CHF3 adsorbed on amorphous SiO2 with 4.1 Si-CH3 per nm² (coverage 0.69 per nm², intact) was studied in HSE06-D3//r²SCAN+rVV10 (remark: not checked against measurements; one small patch, and a learned potential made the glass), where its ΔE_ads (negative means binding) equals -0.37 eV.

Within r²SCAN-D4/SMD//B3LYP-D4 with no outer waters, the aqueous half-reaction [MoO2F(OH)(H2O)2] + H⁺ + e⁻ ⇌ [MoOF(OH)2(H2O)2] (remark: the same calculation in ωB97M-V/SMD missed its lab check; the method's mean absolute error on like measurements is 0.26 V) is found to have a standard reduction potential on the SHE scale of -0.27 V.

Within HSE06, the point defect Cl_C in 4H-carborundum (4H polytype, charge +2, spin 1/2, on the hexagonal site of C, about Cs symmetry, nucleus: Si with 4 C at 1.88 to 1.90 Å and 1 Si at 2.62 Å, 2.62 Å from the atom with the most spin, mean of 2 alike) (remark: the isotropic part lacks core polarization) is found to have a weakest principal silicon-29 hyperfine coupling of -24.1 MHz, an intermediate-magnitude principal value of the ²⁹Si hyperfine tensor of -24.3 MHz and a ²⁹Si principal hyperfine coupling constant of largest magnitude of -27.3 MHz.

Within r2SCAN, a Zn atom (bonded to 4 O; to 5 O without the defect; 3.59 Å from the defect) at an O vacancy holding one H (charge -1; as H on metal; the missing O was bonded to 1 In and 2 Ga; nearest metals Ga at 1.9 Å, In at 2.5 Å, Ga at 2.7 Å, In at 3.0 Å and In at 3.6 Å) in amorphous In-Ga-Zn oxide (In:Ga:Zn = 1:2:1) (remark: such values missed their lab check; a learned potential made the glass; metals trap two of the electrons, and in HSE06 such forms are almost never as stable as charge +1; includes a lasting rearrangement of the glass) is found to have a ⁶⁷Zn quadrupolar coupling constant C_Q of 36.2 MHz and an asymmetry parameter η of the electric field gradient tensor of 0.45.

CH3F/CoSi(100) with mixed Co/Si termination was studied in optB88-vdW//rev-vdW-DF2 (remark: the same calculation in rev-vdW-DF2 missed its lab check), where its binding energy to the surface (negative if bound) equals -0.40 eV and its formation energy referenced to gas-phase CH4, HF and H2 equals 0.67 eV.

Within HSE06 (partly with r²SCAN force constants) + T-matrix and Boltzmann transport, the point defect S_Ge in germanium (q = +1, S = 1/2, n_def = 1 × 10²⁰ cm⁻³, no scattering by free electrons or holes) (remark: the same calculation in r2SCAN missed its lab check on dopants that give free carriers; leaves out scattering by the defect's spin or reorientation; from a small supercell, whose images affect the defect strongly) is found to have a mean phonon-defect scattering rate τ⁻¹ at 0.5 THz from the force-constant perturbation V_K alone of 0.24 ns⁻¹, a mean phonon-defect scattering rate τ⁻¹ at 1 THz from the force-constant perturbation V_K alone of 5.4 ns⁻¹, a mean phonon-defect scattering rate τ⁻¹ at 1.5 THz from the force-constant perturbation V_K alone of 59 ns⁻¹, a mean phonon-defect scattering rate τ⁻¹ at 2 THz from the force-constant perturbation V_K alone of 89 ns⁻¹, a mean phonon-defect scattering rate τ⁻¹ at 3 THz from the force-constant perturbation V_K alone of 41 ns⁻¹ and a mean phonon-defect scattering rate τ⁻¹ at 4 THz from the force-constant perturbation V_K alone of 130 ns⁻¹.

Within HSE06 ΔSCF on r²SCAN+rVV10 geometries, a C atom (in a molecule with no bond to the surface; bonded to 2 O and C) of intact adsorbed CF3COOH on a-Al2O3 (7.2 OH/nm²) (adsorbed at a surface density of 0.90 × 10¹⁴ per cm²) (remark: not checked against measurements; one small patch, and a learned potential made the glass; the surface is metastable, as it has a lower form; at best metastable, as a reacted form is lower; less sure, as electrons probably drifted into a level that the hole pulls down) is found to have a ΔBE(C 1s) vs. C bonded to 2 O and C in CF3COOH(g) of -1.66 eV.

The reaction N-H* + MoO2Cl2 → N-MoO2Cl* + HCl at a full inhibitor layer of benzoic acid (bound by PhCOOH + NH2* → C7H5O2* + NH3; 4.3 per nm²) on amorphous Si3N4 with 4.3 NH2 and 4.3 NH per nm² (1.16 nm² cell) was studied in optB88-vdW//r²SCAN+rVV10 (remark: not checked against measurements; an unconfirmed saddle; its edge-sharing tetrahedra may be unusually reactive; one patch of a glass that a learned potential made; the slab has a lower form), where its TS energy relative to separated reactants equals 1.96 eV and its reaction barrier from the adsorbed state equals 2.46 eV.

Within r²SCAN + Landauer transport, O at the Σ11 (113)[1-10] STGB of Rh (fcc) (interstitial solute, areal density 2.78 nm⁻²) (remark: this method missed its lab check on pure metals' clean boundaries) is found to have a RA_doped − RA_clean of 0.1 fΩ m², a specific resistance (resistance × area) of 0.294 fΩ m², an average reflection probability R of 41.0 % and a Landauer conductance per unit area of 1.393 ×10¹⁵ S/m².

ZrO2:Ti (Pca2₁, Ti on 18.8% of cation sites) (no applied stress, random alloy modelled by one Zr26Ti6O64 SQS, single-domain, axis convention: 1 the longest axis, 3 parallel to P on the fluorite-referenced branch) was studied in r2SCAN (remark: not checked against measurements; uncertain, as one strain is very soft; functionals disagree widely), where its d33 equals -4.1 pm/V.

Within transition-state theory on rev-vdW-DF2//r²SCAN+rVV10, the reaction Ru(tmm)(CO)3 → Ru(tmm)(CO)2* + CO* (Ru(tmm)(CO)3 = tricarbonyl(trimethylenemethane)ruthenium) at a full inhibitor layer of thiophene (bound by thiophene → C4H4S*; 2.5 per nm²) on clean ruthenium (0001) surface (1.57 nm² periodic slab, gas held at 10 Pa) (remark: not checked against measurements; an unconfirmed saddle; with estimated vibrations) is found to have an E_a(from adsorbed state, 250 °C) in the Arrhenius rate law of 0.62 eV, a log10 of the first-order rate constant for reaction of the adsorbed species, in s⁻¹, at 250 °C of 6.4, a log10 of the back-reaction rate constant in s⁻¹ at 250 °C of -0.6 and a log10 of the forward turnover frequency in s⁻¹ at 250 °C, neglecting the reverse reaction of -1.3.

Within ωB97X-D3(BJ), the TS for the abstraction RhCl3 + SiH3 → RhCl2 + SiH3Cl in the gas phase (on the doublet potential energy surface) is found to have an imaginary frequency magnitude of 136 cm⁻¹, a length of the additional Rh-Si bond between the two reactants of 2.58 Å, a bond order (Mayer) of the additional Rh···Si bonding interaction between the reactants of 0.44, a Hirshfeld charge of the first reactant fragment of -0.09 e and a total spin population on the atoms of the first reactant of 1.01.

dissociation of adsorbed SiI4 into SiI3* and I* on Si-terminated NiSi2(111) was studied in harmonic transition-state theory on rev-vdW-DF2 (remark: this method missed its lab check on barriers), where its lg(k_rev/s⁻¹) at 300 °C, site-normalised, unit coverages equals 2.1 and its log10 of the reactive sticking probability at 300 °C equals 0.0.

Within rev-vdW-DF2, the Nb_Ti defect 1.8 Å beneath the Si-terminated (111) surface of C54-TiSi2 (a < b < c setting) (remark: the clean surface is partly reconstructed) is found to have a vertical offset of Nb above the highest atoms of the clean substrate of -1.78 Å, a Nb displacement from the ideal lattice site of 0.03 Å, a Nb–Si NN distance of 2.62 Å, a Nb–Ti NN distance of 3.13 Å, a QTAIM charge of Nb of 0.79 e and a maximal displacement magnitude among host atoms of 0.04 Å.

the gas-phase reaction YCl3(CO) → YCl3 + CO was studied in r²SCAN-D4//PBE0-D3(BJ) (remark: not checked against measurements), where its BDE_298 equals 61.0 kJ/mol.

Within r²SCAN+rVV10, Cd single atom + V_S(top) + V_S(bottom), same column, in free-standing 1H-WS2 monolayer (adsorption minimum, periodically repeated 79-atom sheet) is found to have a highest occupied level relative to vacuum on the atom side of -5.54 eV and an E_LUMO − E_vac (atom side) of -4.58 eV.

wurtzite AlN co-doped with In (4.17% of cation sites) and La (4.17% of cation sites) (unstressed, disorder represented by a single Al44In2La2N48 quasirandom cell) was studied in r²SCAN+rVV10, where its crystallographic density equals 3.748 g/cm³, its effective polar phonon frequency (⊥ c) equals 622 cm⁻¹ and its c-axis effective polar phonon wavenumber equals 568 cm⁻¹.

Within r2SCAN, P incorporated on an interfacial Al lattice site in a commensurate NiAl(110)/Ru(0001) heterostructure (one solute per 0.93 nm² of interface, lattice-matched at 8:15 surface cells with a 30° twist, mismatch strain of -0.2% and -2.2% taken up by Ru) (remark: this method missed its lab check; an idealized interface, with no sites tried inside the Ru; the conductor would break within itself first) is found to have a Rice-Wang change in work of separation per solute atom, solute on the NiAl fracture surface (negative if embrittling) of -0.44 eV and an areal change in work of separation caused by the solute (negative if embrittling), solute on the NiAl fracture surface of -0.08 J m⁻².

Within r2SCAN, an O atom (bonded to 3 In; 3.27 Å from the defect) at an O vacancy holding one H (charge +1; as H on metal; the missing O was bonded to 2 In and 2 Zn; nearest metals Zn at 2.0 Å, In at 2.1 Å, In at 2.4 Å, Zn at 2.6 Å and Zn at 3.1 Å) in amorphous indium gallium zinc oxide with an atomic ratio of In:Ga:Zn = 3:1:1 (remark: such values missed their lab check; a learned potential made the glass) is found to have a ¹⁷O NMR quadrupolar coupling parameter C_Q of 6.19 MHz and an asymmetry parameter η of the electric field gradient tensor of 0.26.

Within PBEsol, wurtzite AlN co-doped with Zn (4.17% of cation sites) and Sn (4.17% of cation sites) (unstressed, disorder represented by a single Al44Zn2Sn2N48 quasirandom cell) (remark: the same calculation in r2SCAN+rVV10 missed its lab check) is found to have a basal-plane high-frequency permittivity ε_∞,11, 3 ∥ c of 4.74 and an ε_zz^∞ (z ∥ c) of 4.98.

hexagonal wurtzite Al0.75Sc0.25N having Zn on 12.5% of its cation sites and compensating vacancies on 4.17% of its N sites (unstressed, disorder represented by a single Al30Sc12Zn6N46 quasirandom cell) was studied in LDA (remark: the same calculation in r2SCAN+rVV10 missed its lab check), where its kt² equals 24.3 %.

An O atom (bonded to 1 In and 2 Ga; to 2 In and 2 Ga without the defect; 2.31 Å from the defect) at an O vacancy holding one H (charge +1; as H on metal; the missing O was bonded to 1 In and 2 Ga; nearest metals Ga at 1.8 Å, In at 2.0 Å, Ga at 2.7 Å, Ga at 3.0 Å and In at 3.2 Å) in amorphous In-Ga-O with In:Ga = 1:1 was studied in r2SCAN (remark: such values missed their lab check; a learned potential made the glass; the sign means little, as η is near 1), where its ¹⁷O NMR quadrupolar coupling parameter C_Q equals 3.80 MHz and its asymmetry parameter η of the electric field gradient tensor equals 0.91.

Within PBE0-D3(BJ)//ωB97X-D3(BJ), the reaction NiCl2(g) + e⁻ → NiCl⁻(g) + Cl(g) (remark: not checked against measurements; a ground state's spin is unsure) is found to have a 0 K thermochemical limit for the reaction of 2.46 eV.

Within LAK on r²SCAN geometries, a Ga atom (neighbours O at 1.81, 1.87, 1.93 and 1.98 Å; H at 1.83 Å; nearest metal In at 3.01 Å; 1.83 Å from the defect) at an O vacancy holding one H (charge +1; as H on metal; the missing O was bonded to 1 In, 1 Ga and 2 Zn; nearest metals Ga at 1.8 Å, Zn at 2.0 Å, In at 2.1 Å, Zn at 2.7 Å and Zn at 3.0 Å) in amorphous In-Ga-Zn oxide (In:Ga:Zn = 5:1:6) (remark: such values missed their lab check; a learned potential made the glass) is found to have a gallium-71 quadrupolar coupling C_Q of 15.4 MHz and an asymmetry parameter η of the electric field gradient tensor of 0.77.

Within transition-state theory on r²SCAN+rVV10, the reaction Ru(EtCp)2 → C14H17Ru* + H* (by C-H scission; Ru(EtCp)2 = bis(ethylcyclopentadienyl)ruthenium) at a full inhibitor layer of ethanethiol (bound by EtSH → C2H5S* + ½ H2; 6.1 per nm²), less one molecule per cell, on bare Cu(111) (1.48 nm² cell, gas at 10 Pa) (remark: not checked against measurements; with estimated vibrations) is found to have an E_a(from adsorbed state, 250 °C) in the Arrhenius rate law of 1.35 eV, a log10 of the prefactor of the reaction from the adsorbed state in s⁻¹ at 250 °C of 13.9, a log10 of the first-order rate constant for reaction of the adsorbed species, in s⁻¹, at 250 °C of 0.9, a log10 of the back-reaction rate constant in s⁻¹ at 250 °C of 7.1 and a decadic logarithm of the reaction probability per incident molecule at 250 °C of -10.9.

the reaction N(CH3)2* + NH3* → HN(CH3)2* + NH2* on Mo(111) was studied in harmonic transition-state theory on optB88-vdW//rev-vdW-DF2 (remark: the same calculation in rev-vdW-DF2 missed its lab check on barriers), where its common logarithm of the rate constant of the forward reaction in s⁻¹ per site, at 200 °C and unit coverages equals 6.3, its common logarithm of the rate constant of the forward reaction in s⁻¹ per site, at 300 °C and unit coverages equals 7.4, its common logarithm of the rate constant of the forward reaction in s⁻¹ per site, at 400 °C and unit coverages equals 8.1 and its lg(k_rev/s⁻¹) at 300 °C, site-normalised, unit coverages equals 7.2.

Within rev-vdW-DF2, the reaction CH3CH(O)CH2NC* → CH2CH(O)CH2NC* + H* on Ni-terminated δ-Ni2Si(100) (axes b < a < c) (remark: not checked against measurements) is found to have an energy of reaction with all species adsorbed separately of 0.62 eV.

Within r²SCAN+rVV10, a substrate-free ZrO2 film with a thickness of 2 cation layers, cut parallel to the (001) plane of the polar Pca21 crystal (polar axis along c, F⁻ added to the positive face and F substituted for O on the negative face, 1 of each per 27 Å² cell, face polarity as cut) (remark: not checked against measurements; the film left that phase as it relaxed, and what it became depends on the search) is found to have a mean bond length of F bound to 1 cation (at the polarization's positive face) of 1.91 Å, a mean Bader charge of F bound to 1 cation (at the polarization's positive face) of -0.70 e, an average M–O_2c bond length on the positive polar face of 1.96 Å, a mean net Bader charge of O coordinated to 2 metal atoms at the positive polar face of -1.21 e, an average M–O_3c bond length on the positive polar face of 2.17 Å and a mean net Bader charge of O coordinated to 3 metal atoms at the positive polar face of -1.26 e.

the oxidation of the Ge–Si bond in the SiGe cluster model GeH(GeH3)2-SiH3 by HO2⁻ in water (3 additional explicit water molecules, 1 M etchant, stepwise oxidation) was studied in ωB97M-V/SMD//B3LYP-D4 (remark: this method missed its lab check; the vibrations don't confirm a saddle), where its G_rel(TS2) at 25 °C (Ge–Si bond rupture, isolated reactants = 0) equals 36.2 kJ/mol.

Within HSE06 on r²SCAN geometries, a Ga atom (neighbours O at 1.81, 1.83 and 1.83 Å; nearest metal In at 3.02 Å; 2.05 Å from the defect) at an O vacancy (charge +1; the missing O was bonded to 2 In, 1 Ga and 1 Zn; nearest metals Ga at 2.1 Å, In at 2.1 Å, Zn at 2.6 Å, In at 2.6 Å and Zn at 3.5 Å) in low-density amorphous InGaZnO4 (4.75 g/cm³) (remark: a learned potential made the glass; this form is never the stable one in HSE06) is found to have a s-orbital spin population in the atom's PAW sphere of 0.031 electrons, a p-electron spin moment of the atom within its PAW sphere of 0.034 electrons and a d-orbital spin population in the atom's PAW sphere of 0.014 electrons.

Within r²SCAN+rVV10, tetragonal (P42/nmc) HfO2:Sr with Sr at a cation-site fraction of 3.12% and compensating V_O at an O-site fraction of 1.56% (epitaxially strained to the (111) plane of the polar phase at +1% biaxial strain, in its own lowest-energy orientation, single Hf31SrO63 SQS) (remark: the tetragonal cell is distorted, and is tetragonal only on average) is found to have a crystallographic density of 10.261 g/cm³ and an effective frequency of the polar phonons of 261 cm⁻¹.

Within r²SCAN+rVV10, the reaction O-H* + SiCl4 → O-SiCl3* + HCl (first ligand exchange) on hydroxylated anatase TiO2(001) (4.7 terminal OH nm⁻²) (cell cross-section 1.28 nm² parallel to the surface) (remark: this method missed its lab check on barriers; a lower path may exist; a more strongly bound state lies off this path; the saddle covers only part of the step) is found to have an energy barrier measured from the adsorbed state of 0.70 eV and a maximum uphill energy along the full pathway through desorption, from any state to any later one of 0.70 eV.